(10-10) Mg2Pd3Sn surface in P-3m1, trigonal, 7.8 Å thin film / HSE06 hybrid DFT (remark: doubtful: it includes the strain energy of another functional's geometry) / surface energy 1.13 J/m2
Mg3La3PdAu2 in P-62m, hexagonal / DFT (PBEsol) / lowest optical phonon at the zone centre (negative if imaginary) 65.15 cm⁻¹
ordered Sn0.1Si0.4Ge0.5 in R3m, rhombohedral / r2SCAN meta-GGA / density of states within about 0.4 eV of the Fermi level 0.056 states/eV per atom
BaO2F in R3m, rhombohedral, neutral vacant oxygen site (5-fold site), supercell of 32 atoms / DFT (PBEsol) / density of states within about 0.4 eV of the Fermi level 0.869 states/eV per atom
SrMgAl4 in P6/mmm, hexagonal / HSE06 hybrid DFT / density of states within about 0.2 eV of the Fermi level 0.434 states/eV per atom
(010) Ru2Co2NiAl5 surface in Amm2, orthorhombic, 4.1 Å thin film / DFT (PBEsol) / density of states within about 0.2 eV of the Fermi level 0.966 states/eV per atom / spin polarisation near the Fermi level -22.82 % / largest spin moment on one atom 1.297 μB
CrMoAs2 in Pmc21, orthorhombic / SCAN+rVV10 / density of states within about 0.2 eV of the Fermi level 0.680 states/eV per atom
CaHgBr2 in R-3m, rhombohedral / HSE06 hybrid DFT / volume 46.8 Å³/atom
VRh6Ga in P4/mmm, tetragonal, neutral vacant rhodium site (next to 8 Rh and 4 V), 32-site supercell, all Δμ = 0 relative to the elemental phases / HSE06 hybrid DFT (remark: doubtful: it includes the strain energy of another functional's geometry) / defect formation energy 2.72 eV
Cu2HgSiSeTe3 in Cm, (010) surface, 8.5 Å film / DFT-LDA (remark: doubtful: the cells may differ in a second way, such as a distortion that only some of them made, so their differences needn't come from the stated change) / ionization energy 5.35 eV
Ca6Ag5PdAl9 in Cm, monoclinic, closely spaced dopants / r2SCAN meta-GGA / density of states within about 0.4 eV of the Fermi level 0.418 states/eV per atom
(110) Y2NiZn surface in P4/mmm, tetragonal, 12.1 Å thin film / mBEEF (remark: doubtful: it includes the strain energy of another functional's geometry) / surface energy 1.10 J/m2